Computed values

4-atom Mg cluster supported on H-covered Ru(0001) (one full layer of H, all in fcc hollows), most stable 3D or vertical isomer by r2SCAN+rVV10 → shortest Mg-Mg distance within the cluster 2.91 Å, shortest distance to a surface H atom 2.02 Å, net Bader charge on the cluster 3.06 e, net Hirshfeld spin moment on the cluster 1.4 μB, adhesion energy against the free cluster frozen in this shape (positive if bound) 4.65 eV